DFT results

formula	space group	system	functional	remark	density of states within about 0.4 eV of the Fermi level [states/eV per atom]
VO2	#87	NSP calculation	PBE	doubtful: the average over energy may be far from the value at the Fermi level itself, and can even change the other way	0.957
antiperovskite GaFe3N	-	NSP calculation	revPBE	doubtful: the average over energy may be far from the value at the Fermi level itself, and can even change the other way	1.191